Computed values

formula  system  theory  remark  initial-state O 1s core-level shift (CLS) from the mean O binding energy in the defect-free film [eV]  initial-state ΔBE(O 1s) vs. the same atom without the defect [eV]
amorphous InGaZnO4  O atom (bonded to 3 In and 1 Zn; 2.61 Å from the defect) at an O vacancy holding two H (charge 0; as two H on metals; the missing O was bonded to 2 In, 1 Ga and 1 Zn; nearest metals Ga at 2.1 Å, In at 2.2 Å, Zn at 2.3 Å, In at 2.5 Å and Zn at 3.2 Å)  DFT-r2SCAN  not checked against measurements; a learned potential made the glass; with the core hole its sign may differ  0.28  0.17